Within r2SCAN, Ti2MnB6 in R-3m is found to have a heat of formation of -0.78 eV atom⁻¹.

Within PET-MAD-S 1.6 (machine-learned potential), LaZrAs in P4/nmm is found to have a heat of formation of -1.15 eV atom⁻¹.

Within PBEsol, CsRbMg$_{2}$P$_{2}$ in P4mm, tetragonal is found to have a heat of formation of -0.65 eV atom⁻¹.

NiPt$_{2}$Au$_{9}$ in C2/m, monoclinic was studied in LDA (remark: doubtful: it includes the strain energy of another functional's geometry), where its heat of formation equals 0.04 eV atom⁻¹.

NiIn$_{2}$ in Fm-3m, cubic was studied in PBEsol, where its heat of formation equals -0.15 eV atom⁻¹.

CaPdAg in Imma, orthorhombic was studied in r2SCAN, where its heat of formation equals -0.51 eV atom⁻¹.

Within PBEsol, InAlSe$_{2}$ in C2/c, monoclinic is found to have a heat of formation of -0.64 eV atom⁻¹.

W2ZnSi3 in P4mm was studied in HSE06 (remark: doubtful: it includes the strain energy of another functional's geometry), where its heat of formation equals -0.04 eV atom⁻¹.